## β-Si3N4(0001) with 6.0 NH2 and 6.0 NH per nm², after replacing 2.0 NH2 per nm² by Cl, 1.50 nm² cell
r2SCAN+rVV10 results
remark: from a provisional projection
mean ICOHP of the intact back bonds to N before the modification (surface Si bonded to 1 Cl of the added atoms): -8.21 eV
mean ICOHP of the intact back bonds to N after the modification (surface Si bonded to 1 Cl of the added atoms): -8.30 eV

## AlN(10-10), with one NH2 on each top Al and one H on each top N, after adsorbing 4.3 HF per nm², 0.93 nm² cell
r2SCAN+rVV10 results
remark: from a provisional projection
mean ICOHP of the intact back bonds to N before the modification (surface Al bonded to 1 F of the added atoms): -5.41 eV
mean ICOHP of the intact back bonds to N after the modification (surface Al bonded to 1 F of the added atoms): -5.38 eV